Task: estimate the DFT (LDA) result for Hf5WMo2N8 (Pm, monoclinic).
Answer: mean distance from W to its 6 nearest neighbours 2.179 Å and mean distance from Hf to its 6 nearest neighbours 2.230 Å

Task: estimate the DFT-PBEsol result for Pb4SSe3 (P4/mmm).
Answer: lattice constant a 4.279 Å, lattice constant c 12.14 Å, density 8.202 g/cm³, mean distance to the nearest neighbour 3.004 Å and shortest distance between two atoms 2.973 Å

Q: What does SevenNet-0+D3(BJ) (machine-learned potential) give for HfSnO4(100) (Cmmm, orthorhombic) (10.2 Å thick film)?
A: The surface energy is 1.24 J/m².

Task: estimate the HSE06@PBE result for a (110) slab of LiI (thickness of about 11 Å, with substitution of the outermost I by H).
Answer: theoretical smallest direct gap 3.491 eV

When LiF (Fm-3m) is measured, the density is 2.6 g/cm³ (single crystal, 293 K).
Task: estimate the DFT-PBEsol result for LiF (Pm-3m, cubic).
Answer: lattice constant a 2.518 Å, density 2.699 g/cm³, mean distance to the nearest neighbour 2.180 Å and mean distance from Li to its 8 nearest neighbours 2.180 Å

Task: estimate the DFT-PBE result for NbMnB2(010) (Amm2, orthorhombic) (9.6 Å thick film).
Answer: density of states within about 0.2 eV of the Fermi level 0.697 states/eV per atom, spin polarisation near the Fermi level 10.02 % and largest spin moment on one atom 2.957 μB

Task: estimate the EAM (force field) result for Cu2Al5(010) (P-1, triclinic) (17.0 Å thick film) (remark: doubtful).
Answer: surface energy 1.25 J/m²

Task: estimate the WC result for CoNiAl2(110) (P4/mmm, tetragonal) (8.2 Å thick film).
Answer: density of states within about 0.2 eV of the Fermi level 0.522 states/eV per atom and largest spin moment on one atom 0.001 μB

Q: What does DFT-PBE give for La2SSe2(11-20) (P-6m2, hexagonal) (7.0 Å thick film)?
A: The ionization energy is 3.53 eV.

Q: What does DFT-PBE give for a neutral As-on-Ga antisite defect in CuPt-ordered Ga0.5Al0.5As (28 atoms/cell)?
A: The theoretical widest gap near the Fermi level is 0.629 eV and the theoretical gap between filled and empty levels is 0.629 eV.

Task: estimate the PBE+D3(BJ) result for Sb incorporated on the Te sublattice (next to 3 Mo) in ordered W0.5Mo0.5SeTe (P3m1, trigonal) (on 1 of 8 sublattice sites).
Answer: lattice constant a 3.382 Å, lattice constant c 13.12 Å, mean distance from the doped site to its 3 nearest neighbours 2.768 Å and change in volume per atom -0.847 %

Q: What does DFT-PBEsol give for VTiSi2(010) (Cmmm, orthorhombic) (6.3 Å thick film)?
A: The magnetic moment is 0.12 μB per atom.

Q: What does PBEsol+D3(BJ) give for Zn3S2Se(010) (Imm2, orthorhombic) (11.6 Å thick film)?
A: The ionization energy is 5.86 eV.

Task: estimate the PBE+D3 result for a neutral Bi-on-Sb antisite defect in a sheet of SnBiSbTe4 (28 atoms/cell) (remark: doubtful).
Answer: ionization energy 4.86 eV

Q: What does DFT-PBEsol give for Cl incorporated on the O sublattice (site 2 of 3) in ordered Mg0.75Cd0.25O (P4/mmm, tetragonal) ((001)-oriented, in-plane biaxial strain of -1%, 1 of 16 sites doped)?
A: The lattice constant a is 4.352 Å, the lattice constant c is 4.837 Å, the mean distance from the doped site to its 6 nearest neighbours is 2.489 Å and the change in volume per atom is 9.146 %.

Task: estimate the DFT-PBEsol result for IrPtNi2Si4 (Pm, monoclinic).
Answer: lattice constant a 5.266 Å, lattice constant b 3.482 Å and lattice constant c 5.787 Å